First-principles data

Crystal  Symmetry  System  Functional  Result
intermetallic Sc2RhGa3  #194  (10-10) surface plane, film 9.1 angstroms in thickness  r²SCAN+rVV10  density of states N(E) averaged over approximately EF ± 0.2 eV 0.511 states/eV per atom
Cu4InGaAl2S8  #38  -  r²SCAN  volume 19 Å³ per atom